Calculated properties

Within r2SCAN, Ta2GaAlSr4O12 (P4/m) (remark: doubtful: it includes the strain energy of another functional's geometry) is found to have a formation energy of -3.2 eV per atom.
Within PET-OMat-S (machine-learned potential), Pd2CuRh3 (P-62m) is found to have a formation energy of 0.1 eV per atom.